compound, symmetry, case, method, remark, result
AlGa₃P₃N, "R3m, #160", -, PET-OMAD-S (machine-learned potential), -, E_form -0.40 eV per atom
TaMo₃S₈, "Imm2, #44", uniaxial strain ε = +1% along [001], PBE+D3(BJ), -, cell parameter a 3.184 angstrom; unit cell dimension b 23.86 angstrom; c-axis length 5.585 angstrom; density ρ 5.676 g/cm3; mean distance to the closest neighbouring atom 2.411 angstrom; shortest S–neighbor distance in the first coordination shell 2.407 angstrom
α-B₆O, -, uniaxial strain ε = -0.8% along [1-100], r2SCAN+rVV10, -, energy relative to the unstrained structure 0.909 meV per atom; axial stress under uniaxial loading (tensile positive) -4.693 GPa
SnCuO₂, -, "freestanding sheet, uniaxially strained in-plane by +3%, normal to a shortest lattice vector", DFT (PBEsol), doubtful, electron work function 5.33 eV
Sn₃Ge₂Si, "P3m1, #156", -, DFT (PBE), -, cell parameter a 4.360 angstrom; c-axis length 10.67 angstrom; density ρ 5.006 g/cm3; mean distance to the closest neighbouring atom 2.658 angstrom
In₄SiO₈, "C2/m, #12", -, DFT (PBEsol), -, volume 12.9 Å^3/atom
ZnTiAg₂, "Fm-3m, #225", lattice fixed to that of ZnTiPt₂, r2SCAN+SOC, -, N(E) within ~0.2 eV of EF 0.430 states/eV per atom; average vF 4.566 10⁵ m/s
LiIn₃, "P6₃/mmc, #194", -, DFT (r2SCAN), -, density ρ 6.301 g/cm3; mean distance to the closest neighbouring atom 3.160 angstrom; cell parameter a 6.455 angstrom; c-axis length 5.133 angstrom; average nearest-neighbor distance at the 12-coordinate In site 3.201 angstrom
Sn₂SSe₃, "P-3m1, #164", ordered P-3m1 structure with 25% unlike-atom pairs, PBE+D3(BJ), -, E_form -0.41 eV per atom
K₃TaNb₂O₉, "Cm, #8", (001) plane strained biaxially by +1%, DFT (PBEsol), doubtful, harmonic average of the effective mass of holes over crystal directions 1.494 mₑ
HfZr₃O₈, "P-4m2, #115", uniaxial strain ε = +1.6% along [110], DFT (PBEsol), -, CBM effective mass 0.80 mₑ
WMoS₄, "P-6m2, #187", (0001) plane strained biaxially by +1%, PBE+D3(BJ), -, lattice strain Δd/d0 of the (0001) planes -0.321 %
SiO₂, "P6₂22, #180", -, r2SCAN+D3(BJ), doubtful: it includes the strain energy of another functional's geometry, relative energy vs. the Cc polymorph -6.69 meV per atom
SiGe, "P2₁/m, #11", (001) plane strained biaxially by -2%, DFT (PBEsol), -, energy relative to the unstrained structure 10.06 meV per atom; ⟨σ∥⟩ (tension positive) -3.856 GPa
Ga₄SeS₃, "P3m1, #156", (0001) plane strained biaxially by -1.6%, PET-MAD-S 1.6+D3(BJ) (machine-learned potential), -, energy relative to the unstrained structure 5.211 meV per atom; ⟨σ∥⟩ (tension positive) -2.456 GPa
GeSi₃O₈, "C2/m, #12", "biaxially strained by -2.4% in the (001) plane, cell otherwise fixed", DFT (PBEsol), -, frequency of the lowest Γ-point optical mode (negative values denote imaginary frequencies) 186.1 cm^-1
GaB₅N₃P₃, "P3m1, #156", -, GFN1-xTB (tight binding), -, volume 10.2 Å^3/atom
W₃MoS₂Te₆, "Pm, #6", under 1 GPa pressure, vdW-DF-cx, -, volume 23.1 Å^3/atom
Pb₂BiTaO₆, "Amm2, #38", +3.38% shear deformation between [001] and [100], DFT (LDA), -, harmonic average of the effective mass of holes over crystal directions 0.602 mₑ; energy relative to the unstrained structure -0.496 meV per atom; shearing stress (τ) -0.191 GPa
TaRe, "P4/nmm, #129", -, DFT (LDA), -, N(E) within ~0.2 eV of EF 0.670 states/eV per atom; average vF 3.707 10⁵ m/s
Fe7Co5Ni2, P2/m, -, DFT (r2SCAN), doubtful: it includes the strain energy of another functional's geometry, E_form -0.14 eV per atom
InGaS3, R-3, -, DFT (PBE), without LO-TO splitting, top zone-centre optical mode 332 cm^-1
CdSc₂S₄, "Fd-3m, #227", -, optB88-vdW, -, volume 22.5 Å^3/atom
GeSi₂, "P-3m1, #164", (0001) plane strained biaxially by -3.6%, Tersoff (force field), -, volume 19.8 Å^3/atom
AuMg3, P63/mmc, -, r2SCAN+D4, doubtful, N(E) within ~0.2 eV of EF 0.278 states/eV per atom
HfSe₂, "P6₃/mmc, #194", -, PBE+D3(BJ), -, GH 18.95 GPa; Young's modulus (Voigt–Reuss–Hill average) 49.25 GPa; E − E_1T 175.5 meV per atom; VRH Poisson's ratio 0.299
HfZrTi2O8, Cmm2, -1% uniaxial strain along [100], hybrid DFT (HSE06), -, calculated band-gap energy 3.92 eV
TaWSSe₃, "P3m1, #156", -, vdW-DF-cx, -, N(E) within ~0.2 eV of EF 0.437 states/eV per atom
Pt₂SnTe₆, "P-3m1, #164", uniaxial strain ε = -2% along [1-100], PBE+D3(BJ), -, avg. transverse strain εT 0.741 %
YGaInN₃, "P3m1, #156", -, DFT (PBE), -, CBM effective mass 0.15 mₑ
Ba₂ZrTiO₆, "Fm-3m, #225", uniaxial strain ε = -1% along [110], rigid-ion Morse (force field), -, energy relative to the unstrained structure 1.035 meV per atom; axial stress under uniaxial loading (tensile positive) -2.438 GPa
HfTiBr5Cl3, P1, +1.5% biaxial strain in the (001) plane, PBE+D3(BJ), -, energy relative to the unstrained structure 0.855 meV per atom; ⟨σ∥⟩ (tension positive) 0.395 GPa